binary-encounter-Bethe (BEB) theory on G0W0 levels//ωB97X-D3(BJ) predicts that gaseous Mo(O2CH)2 (name: bis(formato)molybdenum) (remark: not checked against measurements) has a rate coefficient for ionization by electron impact (Maxwell–Boltzmann distribution, k_BT_e = 2 eV) of 4.6e-16 m³/s, a rate coefficient for ionization by electron impact (Maxwell–Boltzmann distribution, k_BT_e = 3 eV) of 3.3e-15 m³/s, a rate coefficient for ionization by electron impact (Maxwell–Boltzmann distribution, k_BT_e = 5 eV) of 2e-14 m³/s and a rate coefficient for ionization by electron impact (Maxwell–Boltzmann distribution, k_BT_e = 10 eV) of 1e-13 m³/s. binary-encounter-Bethe (BEB) theory on Hartree-Fock orbitals with an ωB97M-V threshold predicts that gaseous BCl2(hfac) (name: dichloro(hexafluoroacetylacetonato)borane) (remark: not checked against measurements) has a rate coefficient for ionization by electron impact (Maxwell–Boltzmann distribution, k_BT_e = 2 eV) of 1.9e-16 m³/s, a rate coefficient for ionization by electron impact (Maxwell–Boltzmann distribution, k_BT_e = 3 eV) of 2e-15 m³/s, a rate coefficient for ionization by electron impact (Maxwell–Boltzmann distribution, k_BT_e = 5 eV) of 1.6e-14 m³/s and a rate coefficient for ionization by electron impact (Maxwell–Boltzmann distribution, k_BT_e = 10 eV) of 1e-13 m³/s. binary-encounter-Bethe (BEB) theory on G0W0 levels//ωB97X-D3(BJ) gives gaseous Zr(NHtBu)(OMe)3 (name: (tert-butylamido)trimethoxozirconium) (remark: not checked against measurements) a rate coefficient for ionization by electron impact (Maxwell–Boltzmann distribution, k_BT_e = 2 eV) of 9e-16 m³/s, a rate coefficient for ionization by electron impact (Maxwell–Boltzmann distribution, k_BT_e = 3 eV) of 7e-15 m³/s, a rate coefficient for ionization by electron impact (Maxwell–Boltzmann distribution, k_BT_e = 5 eV) of 4.5e-14 m³/s and a rate coefficient for ionization by electron impact (Maxwell–Boltzmann distribution, k_BT_e = 10 eV) of 2.3e-13 m³/s. binary-encounter-Bethe (BEB) theory on G0W0 levels//ωB97X-D3(BJ) predicts that gaseous W(NH2)2 (name: diamidotungsten) (remark: not checked against measurements; a ground state's spin is unsure) has a rate coefficient for ionization by electron impact (Maxwell–Boltzmann distribution, k_BT_e = 2 eV) of 1.3e-15 m³/s, a rate coefficient for ionization by electron impact (Maxwell–Boltzmann distribution, k_BT_e = 3 eV) of 6.7e-15 m³/s, a rate coefficient for ionization by electron impact (Maxwell–Boltzmann distribution, k_BT_e = 5 eV) of 3e-14 m³/s and a rate coefficient for ionization by electron impact (Maxwell–Boltzmann distribution, k_BT_e = 10 eV) of 1.2e-13 m³/s. binary-encounter-Bethe (BEB) theory on G0W0 levels//ωB97X-D3(BJ) predicts that gaseous AlH2(NH2) (name: amidodihydridoaluminium) (remark: not checked against measurements) has a rate coefficient for ionization by electron impact (Maxwell–Boltzmann distribution, k_BT_e = 2 eV) of 1.9e-16 m³/s, a rate coefficient for ionization by electron impact (Maxwell–Boltzmann distribution, k_BT_e = 3 eV) of 1.6e-15 m³/s, a rate coefficient for ionization by electron impact (Maxwell–Boltzmann distribution, k_BT_e = 5 eV) of 1.1e-14 m³/s and a rate coefficient for ionization by electron impact (Maxwell–Boltzmann distribution, k_BT_e = 10 eV) of 5.2e-14 m³/s. binary-encounter-Bethe (BEB) theory on G0W0 levels//ωB97X-D3(BJ) predicts that gaseous Ni(CO)3(thf) (name: tricarbonyl(tetrahydrofuran)nickel) (remark: not checked against measurements) has a rate coefficient for ionization by electron impact (Maxwell–Boltzmann distribution, k_BT_e = 2 eV) of 8.1e-16 m³/s, a rate coefficient for ionization by electron impact (Maxwell–Boltzmann distribution, k_BT_e = 3 eV) of 5.1e-15 m³/s, a rate coefficient for ionization by electron impact (Maxwell–Boltzmann distribution, k_BT_e = 5 eV) of 3e-14 m³/s and a rate coefficient for ionization by electron impact (Maxwell–Boltzmann distribution, k_BT_e = 10 eV) of 1.6e-13 m³/s. binary-encounter-Bethe (BEB) theory on G0W0 levels//ωB97X-D3(BJ) predicts that gaseous HfO(OH)2 (name: dihydroxooxohafnium) (remark: not checked against measurements) has a rate coefficient for ionization by electron impact (Maxwell–Boltzmann distribution, k_BT_e = 2 eV) of 2.5e-16 m³/s, a rate coefficient for ionization by electron impact (Maxwell–Boltzmann distribution, k_BT_e = 3 eV) of 2.2e-15 m³/s, a rate coefficient for ionization by electron impact (Maxwell–Boltzmann distribution, k_BT_e = 5 eV) of 1.4e-14 m³/s and a rate coefficient for ionization by electron impact (Maxwell–Boltzmann distribution, k_BT_e = 10 eV) of 7.2e-14 m³/s. binary-encounter-Bethe (BEB) theory on G0W0 levels//ωB97X-D3(BJ) gives gaseous RhCp(CO)(OH2) (name: aqua(carbonyl)(cyclopentadienyl)rhodium) (remark: not checked against measurements) a rate coefficient for ionization by electron impact (Maxwell–Boltzmann distribution, k_BT_e = 2 eV) of 2.1e-15 m³/s, a rate coefficient for ionization by electron impact (Maxwell–Boltzmann distribution, k_BT_e = 3 eV) of 1e-14 m³/s, a rate coefficient for ionization by electron impact (Maxwell–Boltzmann distribution, k_BT_e = 5 eV) of 4.8e-14 m³/s and a rate coefficient for ionization by electron impact (Maxwell–Boltzmann distribution, k_BT_e = 10 eV) of 2e-13 m³/s. binary-encounter-Bethe (BEB) theory on G0W0 levels//ωB97X-D3(BJ) predicts that gaseous BiBr (name: bismuth monobromide) (remark: not checked against measurements) has a rate coefficient for ionization by electron impact (Maxwell–Boltzmann distribution, k_BT_e = 2 eV) of 8.1e-16 m³/s, a rate coefficient for ionization by electron impact (Maxwell–Boltzmann distribution, k_BT_e = 3 eV) of 5e-15 m³/s, a rate coefficient for ionization by electron impact (Maxwell–Boltzmann distribution, k_BT_e = 5 eV) of 2.4e-14 m³/s and a rate coefficient for ionization by electron impact (Maxwell–Boltzmann distribution, k_BT_e = 10 eV) of 9.7e-14 m³/s. binary-encounter-Bethe (BEB) theory on G0W0 levels//ωB97X-D3(BJ) gives gaseous AsH(NEt2)2 (name: bis(diethylamino)arsine) (remark: not checked against measurements) a rate coefficient for ionization by electron impact (Maxwell–Boltzmann distribution, k_BT_e = 2 eV) of 1.1e-15 m³/s, a rate coefficient for ionization by electron impact (Maxwell–Boltzmann distribution, k_BT_e = 3 eV) of 7.9e-15 m³/s, a rate coefficient for ionization by electron impact (Maxwell–Boltzmann distribution, k_BT_e = 5 eV) of 4.8e-14 m³/s and a rate coefficient for ionization by electron impact (Maxwell–Boltzmann distribution, k_BT_e = 10 eV) of 2.4e-13 m³/s. binary-encounter-Bethe (BEB) theory on G0W0 levels//ωB97X-D3(BJ) predicts that gaseous TaCl4(dmae) (name: tetrachloro(2-dimethylaminoethoxo)tantalum) (remark: not checked against measurements) has a rate coefficient for ionization by electron impact (Maxwell–Boltzmann distribution, k_BT_e = 2 eV) of 6.7e-16 m³/s, a rate coefficient for ionization by electron impact (Maxwell–Boltzmann distribution, k_BT_e = 3 eV) of 6.2e-15 m³/s, a rate coefficient for ionization by electron impact (Maxwell–Boltzmann distribution, k_BT_e = 5 eV) of 4.3e-14 m³/s and a rate coefficient for ionization by electron impact (Maxwell–Boltzmann distribution, k_BT_e = 10 eV) of 2.3e-13 m³/s. binary-encounter-Bethe (BEB) theory on Hartree-Fock orbitals with an ωB97M-V threshold gives gaseous SnCl(NH2)3 (name: triamidochlorotin) (remark: not checked against measurements) a rate coefficient for ionization by electron impact (Maxwell–Boltzmann distribution, k_BT_e = 2 eV) of 3.8e-16 m³/s and a rate coefficient for ionization by electron impact (Maxwell–Boltzmann distribution, k_BT_e = 5 eV) of 2e-14 m³/s.